{"compound": "C54 TiGe2", "space_group": "Fddd", "system": "(010) surface, 8.7 Å film", "method": "DFT-PBE", "surface energy [J/m2]": 1.26}
{"compound": "ilmenite-type magnesium metastannate", "space_group": "R-3", "system": "(11-20) facet, 5.3 Å thick film", "method": "hybrid DFT (HSE06)", "ionization potential [eV]": 7.91}
{"compound": "rhombohedral LuAP (LuAlO3)", "space_group": "R3c", "method": "mBJ", "electron effective mass [m_e]": 0.47}
{"compound": "CoIrCl6", "space_group": "C2", "method": "rev-vdW-DF2", "mean spacing of the layers [Å]": 5.595}
{"compound": "hexagonal MoSiC2", "space_group": "P63mc", "system": "(11-20) facet, 6.1 Å thick film", "method": "MACE-MPA-0 (machine-learned potential)", "surface energy [J/m2]": 2.10}
{"compound": "monoclinic SnGeSi4", "space_group": "Cm", "method": "PET-OMat-S (machine-learned potential)", "volume [Å³/atom]": 25.2}
{"compound": "Y3Au2", "system": "(100) thin film, thickness ≈ 8 Å, Pt substituted for the outermost Au", "method": "DFT (r2SCAN)", "work function [eV]": 3.41}
{"compound": "HfTiSi2", "space_group": "P21/m", "system": "(010) surface, 5.6 Å film", "method": "DFT-PBE", "calculated band gap [eV]": 0.00}